formula; space group; case; functional; remark; result
ordered Mg₀.₇₅Cd₀.₂₅Se; P4̄3m; temperature: 300; HSE; -; "BTE-calculated κ_latt in the direction of easiest heat flow at room temperature (DFT-HSE06) 9.60 W/m-K; directionally averaged lattice thermal conductivity κ_L of the isotopically pure crystal at room temperature from the HSE06 phonon BTE 10.05 W/m-K; τ_4ph⁻¹/τ_tot⁻¹ for heat-carrying phonons at room temperature (HSE06, Boltzmann equation) 15.3 %; MFP below which phonons contribute 50% of κ_lat at room temperature (HSE06, BTE) 112.2 nm; lattice thermal conductivity along the a axis at room temperature from the Boltzmann transport equation with HSE06 9.60 W/m-K; b-axis lattice thermal conductivity at room temperature (HSE06, phonon BTE) 9.60 W/m-K"
CaCo5O10; C2/c; temperature: 300; HSE; without scattering by spins, k-mesh untested; "BTE-calculated κ_latt in the direction of easiest heat flow at room temperature (DFT-HSE06) 44.17 W/m-K; directionally averaged lattice thermal conductivity κ_L of the isotopically pure crystal at room temperature from the HSE06 phonon BTE 27.21 W/m-K; lattice thermal conductivity along the a axis at room temperature from the Boltzmann transport equation with HSE06 8.66 W/m-K; b-axis lattice thermal conductivity at room temperature (HSE06, phonon BTE) 34.82 W/m-K; phonon thermal conductivity along c at room temperature from Boltzmann transport calculations with the HSE06 hybrid functional 44.17 W/m-K"
K₂Cu₃(SeO₃)₄; P1̄; temperature: 300; HSE; without scattering by spins; "BTE-calculated κ_latt in the direction of easiest heat flow at room temperature (DFT-HSE06) 1.08 W/m-K; directionally averaged lattice thermal conductivity κ_L of the isotopically pure crystal at room temperature from the HSE06 phonon BTE 0.74 W/m-K; lattice thermal conductivity along the a axis at room temperature from the Boltzmann transport equation with HSE06 0.76 W/m-K; b-axis lattice thermal conductivity at room temperature (HSE06, phonon BTE) 0.83 W/m-K; phonon thermal conductivity along c at room temperature from Boltzmann transport calculations with the HSE06 hybrid functional 0.43 W/m-K"
chalcopyrite zinc tin nitride; I4̄2d; temperature: 300; HSE; -; "BTE-calculated κ_latt in the direction of easiest heat flow at room temperature (DFT-HSE06) 52.52 W/m-K; directionally averaged lattice thermal conductivity κ_L of the isotopically pure crystal at room temperature from the HSE06 phonon BTE 54.88 W/m-K; τ_4ph⁻¹/τ_tot⁻¹ for heat-carrying phonons at room temperature (HSE06, Boltzmann equation) 4.8 %; MFP below which phonons contribute 50% of κ_lat at room temperature (HSE06, BTE) 176.5 nm; lattice thermal conductivity along the a axis at room temperature from the Boltzmann transport equation with HSE06 44.57 W/m-K; b-axis lattice thermal conductivity at room temperature (HSE06, phonon BTE) 44.57 W/m-K"
SnB₄S₇; Pmn2₁; -; HSE; -; BTE-calculated κ_latt in the direction of easiest heat flow at room temperature (DFT-HSE06) 5.62 W/m-K
MgZnTe2; Pna21; temperature: 300; HSE; -; "BTE-calculated κ_latt in the direction of easiest heat flow at room temperature (DFT-HSE06) 11.50 W/m-K; directionally averaged lattice thermal conductivity κ_L of the isotopically pure crystal at room temperature from the HSE06 phonon BTE 10.61 W/m-K; τ_4ph⁻¹/τ_tot⁻¹ for heat-carrying phonons at room temperature (HSE06, Boltzmann equation) 17.3 %; MFP below which phonons contribute 50% of κ_lat at room temperature (HSE06, BTE) 307.7 nm; lattice thermal conductivity along the a axis at room temperature from the Boltzmann transport equation with HSE06 9.55 W/m-K; b-axis lattice thermal conductivity at room temperature (HSE06, phonon BTE) 9.92 W/m-K"
rhombohedral LaAlO3; R-3c; -; HSE; -; BTE-calculated κ_latt in the direction of easiest heat flow at room temperature (DFT-HSE06) 10.72 W/m-K
Cu₅ZnPt₂O₈ (copper zinc platinum oxide); Immm; temperature: 300; HSE; without scattering by spins; "BTE-calculated κ_latt in the direction of easiest heat flow at room temperature (DFT-HSE06) 30.22 W/m-K; directionally averaged lattice thermal conductivity κ_L of the isotopically pure crystal at room temperature from the HSE06 phonon BTE 25.30 W/m-K; lattice thermal conductivity along the a axis at room temperature from the Boltzmann transport equation with HSE06 30.22 W/m-K; b-axis lattice thermal conductivity at room temperature (HSE06, phonon BTE) 26.79 W/m-K; phonon thermal conductivity along c at room temperature from Boltzmann transport calculations with the HSE06 hybrid functional 17.24 W/m-K"
MgSe₂ (magnesium selenide); Pnnm; temperature: 300; HSE; -; "BTE-calculated κ_latt in the direction of easiest heat flow at room temperature (DFT-HSE06) 8.36 W/m-K; directionally averaged lattice thermal conductivity κ_L of the isotopically pure crystal at room temperature from the HSE06 phonon BTE 7.10 W/m-K; τ_4ph⁻¹/τ_tot⁻¹ for heat-carrying phonons at room temperature (HSE06, Boltzmann equation) 10.8 %; MFP below which phonons contribute 50% of κ_lat at room temperature (HSE06, BTE) 27.7 nm; lattice thermal conductivity along the a axis at room temperature from the Boltzmann transport equation with HSE06 6.48 W/m-K; b-axis lattice thermal conductivity at room temperature (HSE06, phonon BTE) 5.50 W/m-K"
Cs3CuSiTe3Se; Cm; temperature: 300; HSE; -; "BTE-calculated κ_latt in the direction of easiest heat flow at room temperature (DFT-HSE06) 0.39 W/m-K; directionally averaged lattice thermal conductivity κ_L of the isotopically pure crystal at room temperature from the HSE06 phonon BTE 0.27 W/m-K; τ_4ph⁻¹/τ_tot⁻¹ for heat-carrying phonons at room temperature (HSE06, Boltzmann equation) 16.5 %; MFP below which phonons contribute 50% of κ_lat at room temperature (HSE06, BTE) 7.9 nm; lattice thermal conductivity along the a axis at room temperature from the Boltzmann transport equation with HSE06 0.25 W/m-K; b-axis lattice thermal conductivity at room temperature (HSE06, phonon BTE) 0.19 W/m-K"
LaZnAlP₂O; P6₃mc; -; HSE; -; BTE-calculated κ_latt in the direction of easiest heat flow at room temperature (DFT-HSE06) 10.86 W/m-K
BaSr₂GaO₄F; I4/mcm; -; HSE; -; BTE-calculated κ_latt in the direction of easiest heat flow at room temperature (DFT-HSE06) 2.49 W/m-K